Computed values

With EAM (force field), we obtain for hexagonal AlMg2Pd [P63/mmc] a lowest optical phonon at the zone centre (negative if imaginary) of -52.97 cm⁻¹.
Calculations on a (100)-oriented film of dihafnium silicide (about 10 Å thick, with Ti for the outermost Hf) with DFT-HSE06 yield a calculated band gap of 0.00 eV.
Calculations on orthorhombic CoNi3Pt2Ru [Imm2] with r2SCAN+rVV10 yield a density of states within about 0.4 eV of the Fermi level of 1.105 states/eV per atom, a spin polarisation near the Fermi level of -40.02 % and a largest spin moment on one atom of 2.152 μB.
Calculations on a neutral barium self-interstitial in monoclinic Ba3Pd2Pt7 [C2/m] (36-atom cell) with DFT-PBEsol yield a density of states within about 0.4 eV of the Fermi level of 0.504 states/eV per atom.
With DFT-HSE06, we obtain for a silicon dopant on a carbon site in tetragonal CK [I41/acd] (1 in 16) a calculated widest gap near the Fermi level of 3.244 eV and a calculated gap between filled and empty levels of 3.244 eV.
Calculations on FePd8Cu2 [C2/m] with HSE12s yield a calculated band gap of 0.00 eV.
With r2SCAN+rVV10, we obtain for a thallium dopant on an aluminum site in tetragonal Al2GaY [P4/mmm] (1 in 16) a density of states within about 0.4 eV of the Fermi level of 0.325 states/eV per atom.
Calculations on triclinic Al6As5B2N2P [P1] with DFT-HSE06 (remark: doubtful: it includes the strain energy of another functional's geometry) yield a formation energy of -0.38 eV/atom.
Calculations on orthorhombic KPtRbTe2 [Imm2] with SevenNet-l3i5+D3(BJ) (machine-learned potential) yield a formation energy of -0.80 eV/atom.
With DFT-PBEsol, we obtain for a (101)-oriented film of platinum silicide (about 8 Å thick, with Co for the outermost Pt) a density of states within about 0.2 eV of the Fermi level of 0.578 states/eV per atom.
Calculations on the (100) surface of Ir4Pt5 [I4/mmm] (8.2 Å film) with DFT-PBEsol yield a surface energy of 2.54 J/m2.
Calculations on a (100)-oriented film of Ni7Pd5 (about 12 Å thick ({10-12} on the underlying hexagonal axes), with Ge for the outermost Pd) with DFT-HSE06 yield a net magnetic moment of 0.63 μB/atom.
Calculations on a (001)-oriented film of Al4NiSc2Si2 (about 9 Å thick (on the ordered crystal's own axes), with Mg for the outermost Sc) with DFT-PBEsol (remark: doubtful) yield a density of states within about 0.2 eV of the Fermi level of 0.271 states/eV per atom.
With DFT (LDA), we obtain for a (11-20)-oriented surface of hexagonal Mg6Y2Zr [P6/mmm] (8.9 Å film) a work function of 3.82 eV.
Calculations on a bromine dopant on a sulfur site (4-fold site) in orthorhombic BaCo2S3 [Cmcm] (1 in 12) with PBEsol+DMFT yield a largest lasting moment of a d shell in the paramagnet of 1.539 μB and a largest instantaneous moment of a d shell of 1.867 μB.
Calculations on Fr3Ag3Sb2 [R-3m] with r2SCAN+SOC yield a formation energy of -0.39 eV/atom.
Calculations on a (110)-oriented surface of monoclinic Mn2Ti7 [C2/m] (11.5 Å film) with DFT-r2SCAN yield a work function of 3.54 eV.
With PET-OMat-S (machine-learned potential), we obtain for a phosphorus dopant on a sulfur site (next to 3 W) in monoclinic ordered W0.5Mo0.5STe [P21/m] (1 in 8) (remark: doubtful: it includes the strain energy of another functional's geometry) a substitution energy of 1.20 eV.
With DFT-HSE06, we obtain for the (110) surface of ScZr4Ru5 [P4/mmm] (4.6 Å film) (remark: doubtful) a density of states within about 0.2 eV of the Fermi level of 0.604 states/eV per atom.
Calculations on a chlorine dopant on a selenium site (site 1 of 9) in trigonal ordered Hf0.6Zr0.4S0.2Se1.8 [P3m1] (1 in 36) with r2SCAN+D3(BJ) (remark: doubtful) yield a net spin moment of the cell of 0.304 μB and a largest spin moment on one atom of 0.054 μB.
Calculations on a (100)-oriented surface of orthorhombic Sb2Sr2Zn [Cmc21] (9.2 Å film) with DFT-r2SCAN yield a calculated smallest direct gap of 0.980 eV.
With DFT-HSE06, we obtain for monoclinic Ir5Mo [C2/m] a calculated band gap of 0.00 eV.
With DFT-r2SCAN, we obtain for a chromium dopant on a cobalt site in full-Heusler Co2GaMn (1 in 16) (remark: doubtful) a lattice constant a of 5.704 Å, a mean distance from the doped site to its 8 nearest neighbours of 2.525 Å and a change in volume per atom of 1.417 %.
With B3LYP, we obtain for a neutral vacancy on the antimony sublattice (site 2 of 2) in orthorhombic ordered AlP0.4Sb0.6 [Imm2] (30-atom cell) (remark: doubtful: the run may have ended in a false, metastable or unconverged electronic or spin state) a calculated widest gap near the Fermi level of 0.817 eV, a calculated gap between filled and empty levels of 0.000 eV, a net spin moment of the cell of 0.500 μB and a largest spin moment on one atom of 0.069 μB.
Calculations on Sn substituting for Al (site 2 of 3) in Ti2Cu3Al3 [Pmmm] (1 in 12) with PET-OMat-S (machine-learned potential) yield a substitution energy of 0.08 eV.
With DFT-PBEsol, we obtain for tetragonal Cl5FRb2Re [I4mm] a calculated widest gap near the Fermi level of 0.665 eV and a calculated gap between filled and empty levels of 0.665 eV.
With HSE12s, we obtain for the (10-11) surface of NaMnCl3 [R-3] (5.4 Å film) (remark: doubtful: the result may have an error that comes from the set-up or the analysis) a largest spin moment on one atom of 4.577 μB.
With DFT-HSE06, we obtain for a (11-20)-oriented surface of rhombohedral AlAs4B3 [R3m] (8.7 Å film) a calculated smallest direct gap of 1.426 eV.
Calculations on monoclinic In5Se3Y4 [C2/m] with DFT-r2SCAN yield a density of states within about 0.4 eV of the Fermi level of 0.382 states/eV per atom.
With DFT-PBEsol, we obtain for a cadmium dopant on an indium site in trigonal BaCrF6In [P3m1] (1 in 6) a calculated gap between filled and empty levels of 0.484 eV.
With DFT-PBEsol, we obtain for a (001)-oriented surface of tetragonal IrN2Sr2 [I4/mmm] (12.4 Å film) a density of states within about 0.2 eV of the Fermi level of 0.679 states/eV per atom.
With vdW-DF, we obtain for a (100)-oriented surface of monoclinic PtRu6 [C2/m] (4.4 Å film) a density of states within about 0.2 eV of the Fermi level of 1.595 states/eV per atom.